Ca3AgO4 (Pm-3m, No. 221) by r2SCAN (remark: has imaginary modes; without LO-TO splitting) → highest Γ-point phonon frequency 390 cm-1
AuInTe2 (I-42m, No. 121) by HSE06+SOC → intrinsic carrier conc. (T = 900 K) 1.9e+15 cm^-3
MgBeSi2As4 (I-4, No. 82), holes by HSE06+SOC → peak relaxation-time-normalized power factor at room temperature 10 ×10¹⁰ W/(m K² s), peak relaxation-time-normalized power factor at 600 K 37 ×10¹⁰ W/(m K² s), peak relaxation-time-normalized power factor at 900 K 69 ×10¹⁰ W/(m K² s)
TlNbOBr4 (C2) by r2SCAN+rVV10 and r2SCAN → maximum squared thickness-shear coupling factor 3.9 %, largest effective transverse piezoelectric coefficient of a clamped film 0.26 C m⁻², maximum energy harvesting figure of merit 1.0 GPa
Sr3Y2UP6 (C2/m, No. 12) by r2SCAN+rVV10 → gravimetric heat capacity at constant volume (298 K) 0.321 kJ/(kg K)
Cs2Pd3S4 (Fmmm) by r2SCAN+rVV10 and r2SCAN → hole polaron coupling constant (Froehlich alpha) 2.29, hole-polaron binding energy E_b 31 meV, hole polaron effective mass 2.8 m0, mean energy of the longitudinal polar phonons 13 meV
PbSO4 (Pnma, No. 62), electrons by HSE06+SOC → 600 K Seebeck coefficient when doped to 1e+18 carriers per cubic centimeter -752 μV K⁻¹, 600 K Seebeck coefficient when doped to 1e+19 carriers per cubic centimeter -554 μV K⁻¹, 600 K Seebeck coefficient when doped to 1e+20 carriers per cubic centimeter -356 μV K⁻¹, 600 K Seebeck coefficient when doped to 1e+21 carriers per cubic centimeter -166 μV K⁻¹
YBiO4 (P2/c, No. 13), at 600 K by r2SCAN → frequency at which the normalised accumulated lattice thermal conductivity for 100 nm crystallites reaches 50% 82 cm-1, frequency at which the normalised accumulated lattice thermal conductivity for 100 nm crystallites reaches 90% 392 cm-1
BaPdO3 (P6_3cm, No. 185), at 600 K by r2SCAN → 50% thermal conductivity accumulation frequency 202 cm-1, 90% thermal conductivity accumulation frequency 341 cm-1
Cs2YbCl4 (I4/mmm, No. 139), electrons by r2SCAN+SOC (remark: The undoped crystal's own electrons and holes change the coefficient by 10 μV/K or more up to 10¹⁹ per cm³ at 600 K and up to 10²⁰ at 900 K, and the second set's often at heavier doping and lower temperature too. Those values hang on the gap, and on giving electrons and holes the same relaxation time. r2SCAN usually makes a gap too narrow. HSE06 gives these bands a gap of 2.19 eV) → highest power factor normalised by the relaxation time at room temperature with a Seebeck coefficient of magnitude no less than 100 microvolts per K 2.7 ×10¹⁰ W/(m K² s), highest power factor normalised by the relaxation time at 600 K with a Seebeck coefficient of magnitude no less than 100 microvolts per K 9.5 ×10¹⁰ W/(m K² s)
Pb2O3 (R-3, No. 148), holes by HSE06+SOC → peak relaxation-time-normalized power factor at room temperature 22 ×10¹⁰ W/(m K² s), peak relaxation-time-normalized power factor at 600 K 39 ×10¹⁰ W/(m K² s), peak relaxation-time-normalized power factor at 900 K 47 ×10¹⁰ W/(m K² s)
AgCd2InS4 (Cm, No. 8), at 300 K by r2SCAN+rVV10 → 50% thermal conductivity accumulation frequency 45 cm-1, 90% thermal conductivity accumulation frequency 111 cm-1
HfZrO4 (P4/nbm, No. 125), electrons by HSE06+SOC → 900 K Seebeck coefficient when doped to 1e+18 carriers per cubic centimeter -615 μV K⁻¹, 900 K Seebeck coefficient when doped to 1e+19 carriers per cubic centimeter -418 μV K⁻¹, 900 K Seebeck coefficient when doped to 1e+20 carriers per cubic centimeter -227 μV K⁻¹, 900 K Seebeck coefficient when doped to 1e+21 carriers per cubic centimeter -81 μV K⁻¹
CrAsSe4 (C2/m, No. 12) by r2SCAN+rVV10 → mean atomic volume 21.9 Å^3/atom
Zn2Si2SbAs3 (C2, No. 5) by r2SCAN+SOC (remark: The undoped crystal's own electrons and holes change the coefficient by 10 μV/K or more up to 10¹⁸ per cm³ at 900 K, and the second set's often at heavier doping and lower temperature too. Those values hang on the gap, and on giving electrons and holes the same relaxation time. r2SCAN usually makes a gap too narrow. HSE06 gives these bands a gap of 1.29 eV) → intrinsic carrier conc. (T = 600 K) 1.4e+15 cm^-3, intrinsic carrier conc. (T = 900 K) 8.8e+16 cm^-3
CuSiAsS (R3m), electrons by HSE06+SOC → 900 K Seebeck coefficient when doped to 1e+18 carriers per cubic centimeter -599 μV K⁻¹, 900 K Seebeck coefficient when doped to 1e+19 carriers per cubic centimeter -449 μV K⁻¹, 900 K Seebeck coefficient when doped to 1e+20 carriers per cubic centimeter -259 μV K⁻¹, 900 K Seebeck coefficient when doped to 1e+21 carriers per cubic centimeter -114 μV K⁻¹
Hf(SeO3)2 (P2_1/c, No. 14), holes by r2SCAN+SOC → peak relaxation-time-normalized power factor at room temperature 19 ×10¹⁰ W/(m K² s), peak relaxation-time-normalized power factor at 600 K 33 ×10¹⁰ W/(m K² s), peak relaxation-time-normalized power factor at 900 K 35 ×10¹⁰ W/(m K² s)
Ga3AlN4 (Pm, No. 6), holes by r2SCAN+SOC → 900 K Seebeck coefficient when doped to 1e+18 carriers per cubic centimeter 778 μV K⁻¹, 900 K Seebeck coefficient when doped to 1e+19 carriers per cubic centimeter 580 μV K⁻¹, 900 K Seebeck coefficient when doped to 1e+20 carriers per cubic centimeter 383 μV K⁻¹, 900 K Seebeck coefficient when doped to 1e+21 carriers per cubic centimeter 196 μV K⁻¹
GeSiTe3 (P-31m, No. 162), at 600 K by r2SCAN+rVV10 (remark: metallic, and in good metals electrons carry most of the heat; the lattice part leaves out scattering by electrons, so may be too high) → lattice thermal conductivity along the a axis within a single 100 nm grain 1.3 W/mK, intragranular κ_lat along the b axis (grain size 100 nm) 1.3 W/mK, lattice thermal conductivity κ_L of an individual 100 nm crystallite along the c axis 0.39 W/mK
TeSe3O9 (Cc, No. 9) by r2SCAN → dimensionless Fröhlich coupling strength for electrons 5.01, conduction-band polaron binding energy 288 meV, hole polaron coupling constant (Froehlich alpha) 9.72, mean energy of the longitudinal polar phonons 53 meV
LaZnPO (R-3m, No. 166), at 300 K by r2SCAN → median phonon mean free path for heat conduction 86 nm, median speed of heat-carrying phonons 2.8 km s⁻¹, κ-weighted median phonon relaxation time 27 ps
C2H8NNaO6P2 (P-1, No. 2) by r2SCAN+rVV10 (remark: without LO-TO splitting) → highest Γ-point phonon frequency 3256 cm-1
Bi2TeSe2 (R3m, No. 160) by r2SCAN+rVV10 → u_rms,∥c(Bi, 298 K) 0.128 Å, root mean square atomic displacement (Bi, ⊥ c, 298 K) 0.110 Å, u_rms,∥c(Te, 298 K) 0.114 Å, root mean square atomic displacement (Te, ⊥ c, 298 K) 0.110 Å, u_rms,∥c(Se, 298 K) 0.113 Å, root mean square atomic displacement (Se, ⊥ c, 298 K) 0.111 Å
LiPrGe (P-62m, No. 189), electrons by r2SCAN+SOC (remark: The undoped crystal's own electrons and holes change the coefficient by 10 μV/K or more up to 10¹⁹ per cm³ at 300 K, up to 10²⁰ at 600 K and up to 10²⁰ at 900 K, and the second set's often at heavier doping and lower temperature too. Those values hang on the overlap, and on giving electrons and holes the same relaxation time. r2SCAN can close a real gap. In the DFT code and without spin-orbit coupling, HSE06 gives these bands no gap) → 900 K Seebeck coefficient when doped to 1e+18 carriers per cubic centimeter -29 μV K⁻¹, 900 K Seebeck coefficient when doped to 1e+19 carriers per cubic centimeter -33 μV K⁻¹, 900 K Seebeck coefficient when doped to 1e+20 carriers per cubic centimeter -61 μV K⁻¹, 900 K Seebeck coefficient when doped to 1e+21 carriers per cubic centimeter -40 μV K⁻¹
Cu2MnGeS4 (I-42m, No. 121), at 300 K by r2SCAN → lattice thermal conductivity along the a axis within a single 100 nm grain 3.3 W/mK, intragranular κ_lat along the b axis (grain size 100 nm) 3.3 W/mK, lattice thermal conductivity κ_L of an individual 100 nm crystallite along the c axis 2.8 W/mK
1T-HfTe2 (P-3m1, No. 164), at 600 K by r2SCAN+rVV10 → κ_L 2.6 W/mK, κ_lat without phonon-isotope scattering 2.6 W/mK, lattice thermal conductivity at a grain size of 100 nm 1.9 W/mK, phonon thermal diffusivity 2.0 mm²/s, isochoric heat capacity per unit volume 1.33 MJ/(m³ K), heat-capacity-weighted anharmonic phonon linewidth as a percentage of frequency 3.7
BaSn (Cmcm, No. 63) by PBEsol+SOC → ħω_p 1.8 eV, ⟨v_F²⟩^(1/2) 0.38 ×10⁶ m/s, electron–phonon coupling-weighted log-average phonon energy ħω_log 8.1 meV, λ-weighted rms phonon frequency √⟨ω²⟩ 9.9 meV, electron-phonon coupling constant λ times mean square phonon energy 18 meV², phonon energy ħω where cumulative λ(ω) reaches λ/2 8.6 meV
BaBi2Al4O12 (I4/m) by r2SCAN → rms vibrational amplitude of barium along a single axis at T = 0 K 0.041 Å, rms vibrational amplitude of bismuth along a single axis at T = 0 K 0.026 Å, rms vibrational amplitude of aluminum along a single axis at T = 0 K 0.043 Å, rms vibrational amplitude of oxygen along a single axis at T = 0 K 0.052 Å
CoAl2Cr3S8 (R3m), at 300 K by r2SCAN → lattice thermal conductivity along the a axis within a single 100 nm grain 6.1 W/mK, intragranular κ_lat along the b axis (grain size 100 nm) 6.1 W/mK, lattice thermal conductivity κ_L of an individual 100 nm crystallite along the c axis 5.2 W/mK
Na2Dy2B2TeO10 (P21/c) by r2SCAN (remark: 4f levels left out) → calculated minimum vertical gap between the valence and conduction bands 3.91 eV, calculated E_g (with SOC) 3.88 eV, calculated minimum direct band gap with spin-orbit coupling 3.91 eV
ScGaO3 (P6_3cm, No. 185) by r2SCAN → vibrational Helmholtz energy A_vib at 50 K 71 meV per atom, vibrational Helmholtz energy A_vib at 100 K 70 meV per atom, vibrational Helmholtz energy A_vib at 200 K 64 meV per atom, vibrational Helmholtz energy A_vib at 298 K 51 meV per atom, vibrational Helmholtz energy A_vib at 600 K -25 meV per atom, vibrational Helmholtz energy A_vib at 1000 K -181 meV per atom
CoZrSbO6 (P42nm) by r2SCAN+U and HSE06 → low-frequency dielectric constant 31.7